Computed values

With r²SCAN+rVV10, we obtain for initially clean amorphous InGaZnO4 with 12.0 adsorbed H atoms per nm² (simulation cell with a 1.16 nm² cross-section parallel to the surface) (remark: a rebuilt layer, which a real surface needn't reach; from a provisional projection; one patch of a glass that a learned potential made) a mean ICOHP of the intact back bonds to O before the modification (surface Ga bonded to 1 H of the added atoms) of -5.54 eV and a mean ICOHP of the intact back bonds to O after the modification (surface Ga bonded to 1 H of the added atoms) of -5.59 eV.